Task: estimate the rev-vdW-DF2 result for the reaction Ir(MeCp)(chd)* → Ir(MeCp)* + chd* on Ir(111) precovered with 5.6 CO per nm² (1.61 nm² cell, chd: 1,3-cyclohexadiene) (remark: this method missed its lab check on clean surfaces' barriers; includes a transfer of charge that depends on the cell, and is probably overstated; DFT didn't follow the whole path).
Answer: activation barrier from the adsorbed reactant 0.74 eV

Task: estimate the r²SCAN+rVV10//rev-vdW-DF2 result for the reaction Rh(EtCp)(cod)* → Rh(cyclo[CH2CH2CHCHCH2CHCHCH])(EtCp)* + H* on Rh(211) precovered with 11.2 H per nm² (1.78 nm² cell, cod: 1,5-cyclooctadiene) (remark: the same calculation in rev-vdW-DF2 missed its lab check on clean surfaces' barriers; an adsorbate's ring lies on the surface, and has nearly left its metal; the barrier may be too high, as the path starts above the reactants' lowest state; the slab's lower magnetic state isn't used).
Answer: activation barrier from the adsorbed reactant 0.95 eV

Q: What does rev-vdW-DF2 give for the reaction HCHO* → CH2* + O* on Mo(110) precovered with 2.3 (EtCp) per nm² (1.75 nm² cell) (remark: this method missed its lab check on clean surfaces' barriers)?
A: The activation barrier from the adsorbed reactant is 0.48 eV and the reverse activation barrier from the separately adsorbed products is 1.98 eV.

Task: estimate the optB88-vdW//rev-vdW-DF2 result for the reaction Ru(CH2CHCHCH2)(PhEt)* → Ru(cyclo[C(CHCH3)CHCHCHCHCH])(CH2CHCHCH2)* + H* on Ru(0001) precovered with 7.5 CO per nm² (1.59 nm² cell, PhEt: ethylbenzene) (remark: the same calculation in rev-vdW-DF2 missed its lab check on clean surfaces' barriers; an adsorbate's ring lies on the surface, and has nearly left its metal; an adsorbed state may be short-lived).
Answer: activation barrier from the adsorbed reactant 0.74 eV